First-principles data

We ran r²SCAN on orthorhombic MgPRh2 (space group Pnma, orthorhombic) and found that its magnetic moment per atom is 0.00 μB/atom.